Crystal, Space group, Case, Functional, Theoretical bandgap energy [eV]
monoclinic O3SeSr(001) surface, "P2_1/m, #11", 6.2 Å film, WC, 4.9
tetragonal Au4Pd2Sr(100) surface, "I4/mmm, #139", 10.4 Å film, HSE06 hybrid DFT, 0.0
tetragonal Co2FePt(110) surface, "P4mm, #99", 7.4 Å film, HSEsol, 0.0
tetragonal AgAlHg2S4(100) surface, "I-42m, #121", 8.6 Å film, HSE06 hybrid DFT, 2.5
SnNi2S3, P-3m1, -, DFT-LDA, 0.0
trigonal Ag3AuPt2(0001) surface, "P-3m1, #164", 14.1 Å film, DFT (PBEsol), 0.0
Sn4Ge6S2TeSe7, Pm, -, HSE06 hybrid DFT, 0.2
tetragonal LaMg2Zn4(100) surface, "I4/mmm, #139", 6.9 Å film, r2SCAN meta-GGA, 0.0
hexagonal C2PSbTi4(11-20) surface, "P-6m2, #187", 7.9 Å film, r²SCAN+SOC, 0.0
monoclinic In3Pt2Y2(001) surface, "C2/m, #12", 13.6 Å film, HISS+SOC, 0.0
Sr2Ba3CaN2Sb2, Fmmm, -, CAM-B3LYP, 3.0
tetragonal AsCo2PSr(100) surface, "I4mm, #107", 5.7 Å film, r2SCAN meta-GGA, 0.0